Calculated properties

According to GGA-PBEsol, wurtzite GaSb (space group P63mc) has a mean atomic volume of 28.5 Å³ per atom.
At the GGA-PBEsol level, La2CrMoO8 (space group C2) (+1% uniaxial strain along [001]) shows a mean atomic volume of 13.3 Å³ per atom.